Simulation summary

formula & symmetry & functional & remark & ΔHf [eV/atom] & measured \\
\hline
GeO4Ra2 & I4/mmm & hybrid DFT (HSE06) & - & -2.23 & - \\
MnPt2Zr & I-4m2 & PET-OMat-S (machine-learned potential) & - & -0.77 & - \\
MgGaAlSe2STe & P1 & DFT (r2SCAN) & - & -0.98 & - \\
AuNi3Sn6 & R-3m & r²SCAN+rVV10 & - & -0.20 & - \\
CsFSrTe & P4/nmm & DFT (LDA) & - & -2.31 & - \\
Bi2HgSn & R-3m & DFT-PBEsol & - & 0.06 & - \\
Pt3Ti2 & Cmcm & PET-MAD-S 1.6 (machine-learned potential) & - & -1.00 & - \\
SrLuF5 & C2/c & SevenNet-0 (machine-learned potential) & - & -4.05 & - \\
AlRh3Zn2 & Cmmm & DFT (r2SCAN) & - & -0.72 & - \\
CoNi2Si3V3 & P3m1 & DFT (r2SCAN) & - & -0.08 & - \\
AgCa2Pd2 & Immm & hybrid DFT (HSE06) & doubtful: it includes the strain energy of another functional's geometry & -0.67 & - \\
IrLi4O4 & I4/m & MACE-MPA-0 (machine-learned potential) & not the ground state; doubtful: it relaxed to a cell whose proportions differ from the given one's by over 8% & -1.64 & - \\
Ag8Ga3 & C2/m & DFT-PBEsol & - & -0.04 & - \\
CaSi2SrZn2 & P-3m1 & DFT-PBEsol & - & -0.47 & - \\
TiIrPt & P63/mmc & vdW-DF3-opt2 & doubtful: it includes the strain energy of another functional's geometry & -0.78 & - \\
H9LiMg2Ni3 & P-3m1 & mBEEF & doubtful: it includes the strain energy of another functional's geometry & -0.18 & - \\
VNbO4 & I41/a & WC & doubtful: it includes the strain energy of another functional's geometry & -2.54 & - \\
ZnP2 & Pna21 & hybrid DFT (HSE06) & doubtful: it includes the strain energy of another functional's geometry & -0.31 & ZnP2 (phase not stated): formation enthalpy -24.3 kcal/mol (298 K) \\
AlIn2Te4 & I-42m & TM & doubtful: it includes the strain energy of another functional's geometry & -0.25 & - \\
Pd3PtW2 & Pmm2 & r²SCAN+SOC & doubtful: it includes the strain energy of another functional's geometry & -0.12 & - \\
CaAuGa & C2/m & hybrid DFT (HSE06) & doubtful: it includes the strain energy of another functional's geometry & -0.67 & - \\
ordered MgS0.5Se0.5 & Pmmn & TPSS & doubtful: it includes the strain energy of another functional's geometry & -1.46 & - \\
Cu5Sc & P6/mmm & DFT (r2SCAN) & - & -0.14 & - \\
Ba2HfSe4 & I4/mmm & DFT-PBEsol & - & -1.76 & - \\
Mn3FeAu8Zn4 & Pm-3m & MS2 & doubtful: it includes the strain energy of another functional's geometry & -0.17 & - \\
NbRuSi & P-62m & MACE-MPA-0 (machine-learned potential) & - & -0.67 & - \\
Al2Rh2Sr & P4/nmm & DFT (LDA) & doubtful: it includes the strain energy of another functional's geometry & -0.75 & - \\
AgK2Sb & Cmcm & SevenNet-l3i5 (machine-learned potential) & - & -0.43 & - \\
As3Ga3Y10 & P-62m & optB88-vdW & doubtful: it includes the strain energy of another functional's geometry & -0.88 & - \\
Mg5In & Amm2 & r²SCAN+SOC & doubtful: it includes the strain energy of another functional's geometry & -0.05 & - \\
Sc2C (discandium carbide) & R-3m & PET-OMat-S (machine-learned potential) & - & -0.49 & - \\
ordered Zn0.2Cd0.8S & I-4 & DFT (r2SCAN) & - & -0.83 & - \\